Computed values

[r²SCAN] diamond-cubic germanium, fluorine–silicon defect pair (Fᵢ–Si_Ge), at the experimental lattice parameters, charge state -1, C_3v symmetry (remark: the cell may be too small; may depend on the cell's size and k-points): silicon–fluorine bond distance in the defect center = 1.781 Å, net μ_spin = 0 μB